MnFeAl [I4mm] was studied in r2SCAN (remark: doubtful: it includes the strain energy of another functional's geometry), where its formation energy equals 0.04 eV per atom. A neutral Pt_i center in tetragonal Pt5ScSi [No. 123] (28-atom supercell, referenced to the pure elements) was studied in optB86b-vdW (remark: doubtful: it includes the strain energy of another functional's geometry), where its formation energy equals 3.05 eV. A C_N center (site 1 of 4) in monoclinic GeSiN2O [No. 7] (1 out of 16) was studied in PBEsol (remark: doubtful), where its calculated widest gap near the Fermi level equals 1.490 eV. Within HSE03, LaCuIrGe2 [I-4m2] is found to have a density of states within about 0.4 eV of the Fermi level of 0.508 states/eV per atom. Within HSE03, the (10-10) surface of Sr6RhSb2 [P-62m] (7.5 Å film) (remark: doubtful: it includes the strain energy of another functional's geometry) is found to have a surface energy of 0.44 J/m². Within r2SCAN, a neutral Pd_Zr center in cubic Pd3Zr [No. 221] (32-atom supercell, Pd-rich conditions) is found to have a formation energy of -1.30 eV. Cl substituting for Te (site 1 of 3) in Zr5Te6 [P-3m1] (1 in 18) was studied in r2SCAN+SOC (remark: doubtful: it includes the strain energy of another functional's geometry), where its substitution energy equals -0.20 eV. Within PBEsol, a neutral V_Ti center in monoclinic Ti2Ga2O7 [No. 14] (44-atom host supercell) is found to have a mean outward shift of the defect site's first shell of neighbours of -0.188 Å and a largest shift of a host atom of 0.948 Å. triclinic InScKCsO4 [No. 2] was studied in r2SCAN, where its energy of mixing from K2ScInO4 and Cs2ScInO4 in the P2/m structure equals 20.53 meV/atom. Within MACE-MPA-0 (machine-learned potential), hexagonal AlTa2HfC2 [No. 194] is found to have an elastic constant C44 of 148.9 GPa and a Poisson's ratio (Hill average) of 0.243. orthorhombic Au2InSb(100) [No. 59] (film thickness 4.3 Å) was studied in LDA, where its density of states within about 0.2 eV of the Fermi level equals 0.754 states/eV per atom. Within PET-OMat-S (machine-learned potential), a Cd_B center in monoclinic CsBC4N4 [No. 15] (1 out of 4) is found to have a substitution energy of 3.11 eV. monoclinic Ag2Ca3Ge4(010) [No. 12] (film thickness 6.5 Å) was studied in r2SCAN, where its work function equals 3.74 eV. hexagonal PbAgLa(11-20) [No. 186] (film thickness 7.3 Å) was studied in HISS+SOC (remark: doubtful: it includes the strain energy of another functional's geometry), where its surface energy equals 1.04 J/m². Within HSE06, a neutral N_i center in monoclinic InAg3 [No. 12] (32-atom host supercell) is found to have a density of states within about 0.4 eV of the Fermi level of 0.239 states/eV per atom. Within PBEsol, an Al_C center (site 1 of 3) in triclinic Cu2C3S3 [No. 2] (1 out of 12) is found to have a density of states within about 0.4 eV of the Fermi level of 0.239 states/eV per atom. Within HSE06, tetragonal Cu6ScSi2 [No. 123] is found to have a density of states within about 0.4 eV of the Fermi level of 0.280 states/eV per atom. A Pb_Fe center (4-fold site) in cubic triiron tetraoxide (x_Pb = 16.7%) was studied in HSE06, where its net spin moment of the cell equals 24 μB and its largest spin moment on one atom equals 4.121 μB. cubic Cu2Ti3O(001) [No. 213] (film thickness 6.6 Å) was studied in r2SCAN+rVV10, where its surface energy equals 2.45 J/m². orthorhombic AlTa3(010) [No. 63] (film thickness 14.2 Å) was studied in r2SCAN, where its density of states within about 0.2 eV of the Fermi level equals 0.728 states/eV per atom. orthorhombic Ti3B4(010) [No. 71] (film thickness 4.8 Å) was studied in MS-B86bl, where its density of states within about 0.2 eV of the Fermi level equals 0.643 states/eV per atom. An In_Ga center in tetragonal Ga4GeSb2Te [No. 121] (1 out of 16) was studied in HSEsol, where its calculated widest gap near the Fermi level equals 0.689 eV and its calculated gap between filled and empty levels equals 0.689 eV. Within DD-r2SCANH, Cd4HgS4Se [P1] is found to have a calculated widest gap near the Fermi level of 1.854 eV and a calculated gap between filled and empty levels of 1.854 eV. When undoped GeO2 (rutile, P42/mnm) is measured, the optical gap is 5.35 eV (direct-allowed transition). Within HSE06, an Au_Ge center in rutile germanium(IV) oxide [No. 136] (1 out of 8) (remark: doubtful) is found to have a calculated widest gap near the Fermi level of 1.449 eV, a net spin moment of the cell of 0.000 μB and a largest spin moment on one atom of 0.000 μB.